- a-InGaZnO4 with OH coverage of 6.9 nm⁻², O atom (bonded to C and Si; accepting an H bond from O; one of 3 alike) of intact adsorbed Si(OEt)4, coverage 0.86 per nm²: HSE06 ΔSCF on r2SCAN+rVV10 geometries (remark: not checked against measurements; one small patch, and a learned potential made the glass; the surface is metastable, as it has a lower form; partly dissociated, with a bond stretched by over 18%; a bond of the surface opens) O 1s XPS chemical shift with respect to gaseous tetraethyl orthosilicate (O bonded to C and Si) -1.44 eV
- non-crystalline Ga-Zn oxide of metal composition Ga:Zn = 2:1, O atom (neighbours Ga at 1.87 Å (which has 4 O), Ga at 1.91 Å (4 O), Zn at 2.03 Å (4 O), Zn at 2.24 Å (4 O); 2.66 Å from the defect) at an O vacancy holding one H (charge +1; as H on metal; the missing O was bonded to 2 Ga and 2 Zn; nearest metals Ga at 1.8 Å, Zn at 2.1 Å, Ga at 2.4 Å, Zn at 2.6 Å and Ga at 3.4 Å): LAK ΔSCF on r2SCAN geometries (remark: not checked against measurements; a learned potential made the glass; without the cell's charged background, about 0.2 eV higher per unit of positive charge) O 1s core-level shift (CLS) from the mean O binding energy in the pristine film 0.75 eV